First-principles data

Within r²SCAN, harmonic, AcGaO3 (Pm-3m, cubic) is found to have a lowest zone-center optical phonon frequency from r2SCAN (imaginary modes shown as negative) of 125 1/cm, a r2SCAN wavenumber of the highest optical mode at Γ excluding the non-analytical term of 590 1/cm, a lowest cell-doubling phonon frequency (r2SCAN, negative if imaginary) of -101 1/cm, a max. imag. phonon freq. (r2SCAN, listed as negative, 0 if none) of -101 1/cm, a highest frequency in the r²SCAN phonon dispersion of 741 1/cm and a frequency of the octahedral tilting phonon from r2SCAN (imaginary values given as negative) of -101 1/cm.
Within r²SCAN, harmonic, hcp Au is found to have a lowest zone-center optical phonon frequency from r2SCAN (imaginary modes shown as negative) of 34 1/cm, a r2SCAN wavenumber of the highest optical mode at Γ excluding the non-analytical term of 134 1/cm, a lowest cell-doubling phonon frequency (r2SCAN, negative if imaginary) of 26 1/cm, a max. imag. phonon freq. (r2SCAN, listed as negative, 0 if none) of 0 1/cm, a highest frequency in the r²SCAN phonon dispersion of 141 1/cm and a mean phonon wavenumber at the r²SCAN level of 81 1/cm.
Within r²SCAN, harmonic, Pr2ZnNiO6 (P2_1/c, monoclinic) (element: Ni) is found to have a lowest zone-center optical phonon frequency from r2SCAN (imaginary modes shown as negative) of 69 1/cm, a r2SCAN wavenumber of the highest optical mode at Γ excluding the non-analytical term of 652 1/cm, a lowest cell-doubling phonon frequency (r2SCAN, negative if imaginary) of 53 1/cm, a max. imag. phonon freq. (r2SCAN, listed as negative, 0 if none) of 0 1/cm, a highest frequency in the r²SCAN phonon dispersion of 673 1/cm and a mean phonon wavenumber at the r²SCAN level of 329 1/cm.
NiBe3 (Pm-3m, cubic) (element: Ni) was studied in r²SCAN, harmonic, where its lowest zone-center optical phonon frequency from r2SCAN (imaginary modes shown as negative) equals 386 1/cm, its r2SCAN wavenumber of the highest optical mode at Γ excluding the non-analytical term equals 601 1/cm, its lowest cell-doubling phonon frequency (r2SCAN, negative if imaginary) equals 109 1/cm, its max. imag. phonon freq. (r2SCAN, listed as negative, 0 if none) equals 0 1/cm, its highest frequency in the r²SCAN phonon dispersion equals 625 1/cm and its mean phonon wavenumber at the r²SCAN level equals 407 1/cm.
ordered Ta0.5Nb0.5Ni3 (Pmm2, orthorhombic) was studied in r²SCAN, harmonic, where its lowest zone-center optical phonon frequency from r2SCAN (imaginary modes shown as negative) equals 124 1/cm, its r2SCAN wavenumber of the highest optical mode at Γ excluding the non-analytical term equals 269 1/cm, its lowest cell-doubling phonon frequency (r2SCAN, negative if imaginary) equals 70 1/cm, its max. imag. phonon freq. (r2SCAN, listed as negative, 0 if none) equals 0 1/cm, its highest frequency in the r²SCAN phonon dispersion equals 284 1/cm and its mean phonon wavenumber at the r²SCAN level equals 191 1/cm.
Within r²SCAN, harmonic, Li2Ge2(AsO6)(AsO4) (R3) is found to have a lowest zone-center optical phonon frequency from r2SCAN (imaginary modes shown as negative) of 107 1/cm, a r2SCAN wavenumber of the highest optical mode at Γ excluding the non-analytical term of 1043 1/cm, a lowest cell-doubling phonon frequency (r2SCAN, negative if imaginary) of 15 1/cm, a max. imag. phonon freq. (r2SCAN, listed as negative, 0 if none) of 0 1/cm, a highest frequency in the r²SCAN phonon dispersion of 1070 1/cm and a mean phonon wavenumber at the r²SCAN level of 438 1/cm.
Li3MgNiO2F3 (I4mm, tetragonal) was studied in harmonic phonons (r²SCAN, with PBEsol+U's Born charges), where its lowest zone-center optical phonon frequency from r2SCAN (imaginary modes shown as negative) equals 137 1/cm, its r2SCAN wavenumber of the highest optical mode at Γ excluding the non-analytical term equals 614 1/cm, its lowest cell-doubling phonon frequency (r2SCAN, negative if imaginary) equals 61 1/cm, its max. imag. phonon freq. (r2SCAN, listed as negative, 0 if none) equals 0 1/cm, its highest frequency in the r²SCAN phonon dispersion equals 674 1/cm and its mean phonon wavenumber at the r²SCAN level equals 338 1/cm.
Within r²SCAN+rVV10, harmonic, ordered BeSe0.8S0.2 (R3m, rhombohedral) is found to have a lowest zone-center optical phonon frequency from r2SCAN (imaginary modes shown as negative) of 20 1/cm, a r2SCAN wavenumber of the highest optical mode at Γ excluding the non-analytical term of 641 1/cm, a lowest cell-doubling phonon frequency (r2SCAN, negative if imaginary) of 10 1/cm, a highest frequency in the r²SCAN phonon dispersion of 652 1/cm, a mean phonon wavenumber at the r²SCAN level of 344 1/cm and an ω_upper/ω_lower of the lowest phonon gap (r2SCAN, 1 if none) of 1.18.
Within r²SCAN, harmonic, Sc5Ta2B12 (Immm, orthorhombic) is found to have a lowest zone-center optical phonon frequency from r2SCAN (imaginary modes shown as negative) of 104 1/cm, a r2SCAN wavenumber of the highest optical mode at Γ excluding the non-analytical term of 815 1/cm, a lowest cell-doubling phonon frequency (r2SCAN, negative if imaginary) of 46 1/cm, a max. imag. phonon freq. (r2SCAN, listed as negative, 0 if none) of 0 1/cm, a highest frequency in the r²SCAN phonon dispersion of 815 1/cm and a mean phonon wavenumber at the r²SCAN level of 470 1/cm.
Within r²SCAN, harmonic, PbPt4Rh3O8 (R-3m) is found to have a lowest zone-center optical phonon frequency from r2SCAN (imaginary modes shown as negative) of 49 1/cm, a r2SCAN wavenumber of the highest optical mode at Γ excluding the non-analytical term of 669 1/cm, a lowest cell-doubling phonon frequency (r2SCAN, negative if imaginary) of 13 1/cm, a max. imag. phonon freq. (r2SCAN, listed as negative, 0 if none) of 0 1/cm, a highest frequency in the r²SCAN phonon dispersion of 682 1/cm and a mean phonon wavenumber at the r²SCAN level of 341 1/cm.
NaCl-type ScBi was studied in r²SCAN, harmonic, where its lowest zone-center optical phonon frequency from r2SCAN (imaginary modes shown as negative) equals 187 1/cm, its r2SCAN wavenumber of the highest optical mode at Γ excluding the non-analytical term equals 187 1/cm, its lowest cell-doubling phonon frequency (r2SCAN, negative if imaginary) equals 53 1/cm, its max. imag. phonon freq. (r2SCAN, listed as negative, 0 if none) equals 0 1/cm, its highest frequency in the r²SCAN phonon dispersion equals 228 1/cm and its mean phonon wavenumber at the r²SCAN level equals 128 1/cm.
Within r²SCAN+rVV10, harmonic, θ-CuAl2 is found to have a lowest zone-center optical phonon frequency from r2SCAN (imaginary modes shown as negative) of 150 1/cm, a r2SCAN wavenumber of the highest optical mode at Γ excluding the non-analytical term of 337 1/cm, a lowest cell-doubling phonon frequency (r2SCAN, negative if imaginary) of 86 1/cm, a max. imag. phonon freq. (r2SCAN, listed as negative, 0 if none) of 0 1/cm, a highest frequency in the r²SCAN phonon dispersion of 337 1/cm and a mean phonon wavenumber at the r²SCAN level of 214 1/cm.